Simulation summary

Formula	Symmetry	System	Method	Result
Mo2SnS2Se4	#156	-	PBEsol+SOC	calculated electronic band gap 0.00 eV
SnZnS2	#160	-	LDA	volume 22.7 Å^3/atom
CrRu2Ga	#225	cell parameters taken from CrMn2Ga	PBEsol	net magnetic moment μ 0.26 μB per atom
post-perovskite CaPtO3	-	-	HSE03	calculated electronic band gap 2.73 eV